According to r²SCAN+rVV10//rev-vdW-DF2, the reaction Ni(CH2CHCH2)(Cp)* → Ni(CH2CHCH2)* + (Cp)* on Ni/Si-terminated NiSi(111) precovered with 1.7 CH2CHCH2 per nm² (1.16 nm² surface supercell) (remark: the same calculation in rev-vdW-DF2 missed its lab check on clean surfaces' barriers; no saddle, and the path may rise further) has a barrier along the proposed path, relative to the adsorbed reactant of 0.26 eV and an energy of the highest point on the proposed path relative to the gas-phase reactant of -1.77 eV. At the RPBE//rev-vdW-DF2 level, the dissociation step Zn(C₂H₅)₂(ad) → Zn(C₂H₅)(ad) + C₂H₅(ad) on Ru(0001) precovered with 4.9 × 10¹⁴ C₂H₅/cm² (1.02 nm² surface supercell) (remark: an adsorbed state may be short-lived; the layer has a lower arrangement that the search missed; the search may have missed a lower arrangement of the layer; no saddle, as the path falls straight to the products; the reactant is unbound in this method, so this means little) shows a barrier along the proposed path, relative to the adsorbed reactant of 0.23 eV.